{"compound": "GaMoSi", "space_group": "#43", "system": "slab: large", "method": "r²SCAN", "remark": "−0.30 eV and −0.29 eV on other faces", "ΔE_H* (r2SCAN) [eV]": -0.58}